low kalsilite (KAlSiO4) | DD-RSH-CAM | theoretical DD-RSH-CAM minimum direct gap minus fundamental gap 0.09 eV